Computed values

[optB88-vdW] Mo2W2Se3Te5 [Pm]: density of electronic states g(E) within roughly 0.4 eV on either side of the Fermi level = 0.300 states/eV per atom
[PBE+D3(BJ)] Pt3SnSe8 [C2/m]: density of electronic states g(E) within roughly 0.4 eV on either side of the Fermi level = 0.221 states/eV per atom
[LDA] In6N5P [P3m1], +0.8% biaxial strain parallel to (0001): density of electronic states g(E) within roughly 0.4 eV on either side of the Fermi level = 0.065 states/eV per atom
[PBEsol] PdNiCo10Fe2Mn2 [I4/mmm], +2% biaxial (001) strain at constant perpendicular cell length: density of electronic states g(E) within roughly 0.4 eV on either side of the Fermi level = 1.373 states/eV per atom, spin polarisation in the vicinity of the Fermi level = -11.41 %, maximum spin magnetic moment on a single atom = 2.731 Bohr magnetons, direction-averaged in-plane stress σip (positive for tension) = 8.411 GPa
[r²SCAN] Cu2MnZr [P4mm]: density of electronic states g(E) within roughly 0.4 eV on either side of the Fermi level = 0.710 states/eV per atom, spin polarisation in the vicinity of the Fermi level = -15.79 %, maximum spin magnetic moment on a single atom = 3.892 Bohr magnetons
[PBEsol] NbZrN2 [R-3m]: density of electronic states g(E) within roughly 0.4 eV on either side of the Fermi level = 0.364 states/eV per atom
[LAK] Mn3SnN [P-4m2]: density of electronic states g(E) within roughly 0.4 eV on either side of the Fermi level = 0.640 states/eV per atom, maximum spin magnetic moment on a single atom = 3.402 Bohr magnetons; vs experiment: Mn3SnN (T1 tetragonal (c/a > 1)): ordered moment = 3.5 μB (for Mn, Mn(III) site, approximate, preliminary data, neutron diffraction)
[PBE+D3(BJ)] TaWMo2S8 [Pmm2], +1.6% uniaxial strain along [001], other dimensions held: density of electronic states g(E) within roughly 0.4 eV on either side of the Fermi level = 0.225 states/eV per atom, strain energy per atom = 2.944 meV atom⁻¹, uniaxial stress (tension positive) = 3.486 GPa
[SCAN] CrMoW2C4 [Pmm2], Pmm2 ordering, 44% unlike pairs: density of electronic states g(E) within roughly 0.4 eV on either side of the Fermi level = 0.224 states/eV per atom
[r²SCAN] PtS2 [Pa-3]: density of electronic states g(E) within roughly 0.4 eV on either side of the Fermi level = 0.613 states/eV per atom
[PBE] NbTiO4 [P2_1/c], at the lattice parameters of AlNbO4 (remark: doubtful): density of electronic states g(E) within roughly 0.4 eV on either side of the Fermi level = 0.511 states/eV per atom, spin polarisation in the vicinity of the Fermi level = 36.48 %
[rev-vdW-DF2] ReMoW2S8 [P-6m2]: density of electronic states g(E) within roughly 0.4 eV on either side of the Fermi level = 0.302 states/eV per atom
[PBE] Ga9Pt2Y3 [Immm], +0.5% biaxial strain parallel to (100): density of electronic states g(E) within roughly 0.4 eV on either side of the Fermi level = 0.336 states/eV per atom, strain energy per atom = 0.391 meV atom⁻¹, direction-averaged in-plane stress σip (positive for tension) = 0.829 GPa
[LDA] Ag4Ni [C2/m]: density of electronic states g(E) within roughly 0.4 eV on either side of the Fermi level = 0.510 states/eV per atom
[r²SCAN] Mo5Ge3 [I4/mcm], +1.6% biaxial strain parallel to (001): density of electronic states g(E) within roughly 0.4 eV on either side of the Fermi level = 0.606 states/eV per atom, strain energy per atom = 10.54 meV atom⁻¹, direction-averaged in-plane stress σip (positive for tension) = 6.872 GPa
[r²SCAN] VHfSSe3 [P3m1], no spin: density of electronic states g(E) within roughly 0.4 eV on either side of the Fermi level = 0.450 states/eV per atom